DFT results

Crystal	Symmetry	Case	Method	Result	experiment
Ga2In2N3As	Cm	-	PBEsol	lowest ω_opt(Γ) (< 0 if imaginary) 30.45 cm⁻¹	-
MoVP	P-62m	-	PBEsol	lowest ω_opt(Γ) (< 0 if imaginary) -129.3 cm⁻¹	-
TiAuAl	P6_3/mmc	-	PBEsol	lowest ω_opt(Γ) (< 0 if imaginary) 86.20 cm⁻¹	-
YAuZnAl2	I4mm	-	HSE06	lowest ω_opt(Γ) (< 0 if imaginary) 87.42 cm⁻¹	-
α-calcium fluoride	-	[110]–[001] shear strain: +2.25%	vdW-DF3-opt1	lowest ω_opt(Γ) (< 0 if imaginary) 251.2 cm⁻¹	-
SrLi2SiTe4	I-42m	ε_biax = +2.4% in the (001) plane, all other strains zero	PBEsol	lowest ω_opt(Γ) (< 0 if imaginary) 47.27 cm⁻¹	-
MnFe2Ga3	Cmmm	-	PBEsol	lowest ω_opt(Γ) (< 0 if imaginary) 104.0 cm⁻¹	-
L10 VPt	-	+4.5% (100) biaxial strain	LDA	lowest ω_opt(Γ) (< 0 if imaginary) 129.9 cm⁻¹	-
TiCu2	Fd-3m	-	SevenNet-l3i5 (machine-learned potential)	lowest ω_opt(Γ) (< 0 if imaginary) 59.54 cm⁻¹	-
HfTiAu	P4/nmm	-	MACE-MPA-0 (machine-learned potential)	lowest ω_opt(Γ) (< 0 if imaginary) 62.93 cm⁻¹	-
WMoRh2	P4/mmm	-	r²SCAN	lowest ω_opt(Γ) (< 0 if imaginary) 125.3 cm⁻¹; phonon-limited in-plane resistivity ρab at 300 K 7.299 μΩ cm; phonon-limited electrical resistivity ρc at 300 K 7.820 μΩ cm; e-ph coupling constant 0.364; electron mean free path (EMFP) at 300 K 12.54 nm	-
Zr2AgAuZn2	P-6m2	-	r²SCAN	lowest ω_opt(Γ) (< 0 if imaginary) 82.95 cm⁻¹	-
SrZnCuGe2	I-4m2	-	HSE06	lowest ω_opt(Γ) (< 0 if imaginary) 62.29 cm⁻¹	-
ZnSnAs2 (zinc tin arsenide)	R3m	-	r²SCAN	lowest ω_opt(Γ) (< 0 if imaginary) 49.29 cm⁻¹; mean κ_lat (T = 300 K) 14.32 W/(m K); lattice thermal conductivity perpendicular to the c axis at 300 K 16.90 W/(m K); lattice thermal conductivity in the c direction at 300 K 9.157 W/(m K); isotropic average of the lattice thermal conductivity tensor at 300 K in the absence of isotopic disorder 14.74 W/(m K)	ZnSnAs2 (chalcopyrite, I-42d): thermal conductivity 15 W/(m K) (300 K)
Mg2La2Pd	I4/mmm	-1.5% (001) biaxial strain	HSEsol	lowest ω_opt(Γ) (< 0 if imaginary) 52.67 cm⁻¹	-
Ti2V3Ni	R-3m	-	PBEsol	lowest ω_opt(Γ) (< 0 if imaginary) 154.1 cm⁻¹	-